crystal & space group & system & method & substitution energy [eV] \\
\hline
HgZn$_{3}$Se$_{4}$ & P3m1 & point defect Li$_\text{Hg}$, 1 out of 4 & r²SCAN+D4 & -1.48 \\